Simulation summary

| formula | space group | method | result |
|---|---|---|---|
| La(CN2)Cl | P21/m | r²SCANh, of the electrons alone, at long wavelengths | optical birefringence 0.389; refractive index 2.057 |
| Fe3Pb | Pmmn | r²SCAN | formation energy from the elements 0.32 eV per atom |